Simulation summary

Al1 In1 Ni1 Pd1 (F-43m)
functional: PBEsol
density of states within about 0.2 eV of the Fermi level: 0.381 states/eV per atom
mean Fermi velocity: 8.684 10⁵ m/s
shear modulus (Hill average): 30.13 GPa
Young's modulus (Hill average): 84.85 GPa
elastic constant C11: 174.6 GPa
elastic constant C12: 143.0 GPa

Cd1 Cu3 (Pm-3m), on the lattice of Au3Cd
functional: optB88-vdW
density of states within about 0.2 eV of the Fermi level: 0.366 states/eV per atom

LaYSeP (R3m)
functional: LDA (VWN)
density of states within about 0.2 eV of the Fermi level: 0.382 states/eV per atom
mean Fermi velocity: 6.065 10⁵ m/s

C1 N1 Nb1 Zr1 (Pmma)
functional: OFR2
density of states within about 0.2 eV of the Fermi level: 0.235 states/eV per atom

Co3 Cu1 (I4/mmm)
functional: HSE06
density of states within about 0.2 eV of the Fermi level: 0.407 states/eV per atom
spin polarisation near the Fermi level: -48.86 %
largest spin moment on one atom: 2.144 μB

In3 La4 Ni1 (Pmm2)
functional: vdW-DF2
density of states within about 0.2 eV of the Fermi level: 1.149 states/eV per atom

Pt3InSb (P-6m2)
functional: r2SCAN
density of states within about 0.2 eV of the Fermi level: 0.471 states/eV per atom

Ag2 Al3 Cu1 (P3m1)
functional: rMS-RPBEl
density of states within about 0.2 eV of the Fermi level: 0.289 states/eV per atom

Cu1 Hf1 In1 Ni1 (F-43m), -1% biaxial strain in the (001) plane
functional: PBEsol
density of states within about 0.2 eV of the Fermi level: 0.421 states/eV per atom
mean Fermi velocity: 4.325 10⁵ m/s
energy relative to the unstrained cell: 1.137 meV/atom
mean in-plane stress, positive in tension: -1.357 GPa

Co2 Ni1 Si3 (C2/m)
functional: r2SCAN
density of states within about 0.2 eV of the Fermi level: 0.543 states/eV per atom

Hf2 Pt1 V1 (P4/mmm)
functional: rev-vdW-DF2
density of states within about 0.2 eV of the Fermi level: 1.020 states/eV per atom
mean Fermi velocity: 3.534 10⁵ m/s

LuSc3N4 (P4/mmm)
functional: BLYP
density of states within about 0.2 eV of the Fermi level: 0.032 states/eV per atom